When Cs6Cu12ScTi2Mo2ReTe8Se12S4 [Pm] is calculated with DFT-r2SCAN, the shear modulus μ is 7 GPa and the elastic modulus is 20 GPa. When Nowotny–Juza LiMgAs is calculated with r2SCAN+rVV10, the shear modulus μ is 41 GPa and the elastic modulus is 98 GPa. We ran r2SCAN+rVV10 on ordered ZnSe0.125S0.875 [Pm] and found that its shear modulus μ is 34 GPa and its elastic modulus is 89 GPa. We ran r2SCAN+rVV10 on Mg2GeSe4 [I-4] and found that its net magnetization is 0.00 μ_B/atom. When MgBe2N2 [P-3m1] (start: r²SCAN) is calculated with GW (G0W0 from r2SCAN), the theoretical bandgap is 6.22 eV. When Ca2Ta4C5 [P-3m1] is calculated with DFT-r2SCAN, the mass density is 9.53 g/cc, the energy above the lowest-energy combination of other phases is 81 meV per atom, the crystal binding energy relative to isolated atoms is 7.18 eV atom⁻¹ and the density of states at the Fermi energy is 0.41 per eV per atom. We ran r2SCANh on BeAl7Ta16O48 [Cmmm] and found that its mass density is 8.42 g/cc and its energy above the lowest-energy combination of other phases is 51 meV per atom. We ran DFT-r2SCAN on TaNi [P4/nmm] and found that its E_form is -0.24 eV atom⁻¹. We ran DFT-r2SCAN on Rb3La2AuS4 [P2_1/m] and found that its theoretical bandgap is 1.19 eV. We ran r2SCAN+rVV10 on Bi4NbO7Cl3 [Pc] and found that its theoretical bandgap is 1.71 eV. When the (310) surface of MgSO4 [I41/amd] is calculated with DFT-r2SCAN, the surface energy γ is 0.46 J m⁻². We ran DFT-r2SCAN on the La2Ni2Zn (010) surface [Immm] (spin-unpolarized) and found that its surface energy γ is 0.92 J m⁻². We ran optB86b-vdW on AsSe2 [C2] and found that its theoretical bandgap is 0.64 eV. When Ba3Cu3Sc4O12 [I4/mcm] is calculated with r2SCAN+U, the E_form is -2.87 eV atom⁻¹. We ran DFT-r2SCAN on NaSc6Hf2N9 [P-6m2] (no spin) and found that its E_form is -1.98 eV atom⁻¹. When H_i in AlNbTe2Br5 [C2/m] is calculated with r2SCAN+rVV10, against HSE06's band edges, the donor depth below E_c is 1.14 eV, the acceptor energy level E_A measured from the top of the valence band is 0.20 eV, the depth ΔE of the deepest defect level from the closer of E_c and E_v is 0.20 eV and the formation energy of interstitial H⁺ with the Fermi level at the valence band maximum is 1.15 eV. We ran HSE06 (on a learned potential's structures, which DFT didn't relax again where its forces were small, with any size correction from that potential's own relaxations, and in HSE06's lattice) on FeIn2CrO6 [R3] (remark: here with no correction for the supercell's size) and found that its copper interstitial migration energy along the most favorable pathway (HSE06) is 0.81 eV. When La7Ti8Sb9O48 [P3] is calculated with DFT-HSE06, the net magnetization is 0.00 μ_B/atom. When CsCu8 [P-3m1] is calculated with r2SCAN+rVV10, the net magnetization is 0.00 μ_B/atom. We ran DFT-r2SCAN on the (012) surface of Os3Ir [Pmmn] and found that its work function Φ is 5.34 eV. We ran DFT-r2SCAN on GeSi2O6 [C2/c] and found that its bulk modulus B_0 is 28 GPa. When HfTe2 [P-3m1] is calculated with optB86b-vdW, the net magnetization is 0.00 μ_B/atom. When TiSeS [Imma] is calculated with DFT-r2SCAN, the shear modulus μ is 30 GPa and the elastic modulus is 75 GPa. We ran DFT-r2SCAN on TaPtAl [Imma] and found that its cell volume per atom is 15.5 Å^3/atom.